When an O atom (bonded to 1 In and 2 Ga; 2.91 Å from the defect) at an O vacancy (charge +2; the missing O was bonded to 2 In and 1 Ga; nearest metals In at 2.3 Å, Ga at 2.9 Å, In at 3.0 Å, Ga at 3.7 Å and Ga at 3.8 Å) in amorphous InGaZnO4 (a-InGaZnO4) is calculated with DFT (r2SCAN) (remark: such values missed their lab check; a learned potential made the glass), the NQCC C_Q for ¹⁷O is 6.03 MHz and the η (EFG) is 0.18.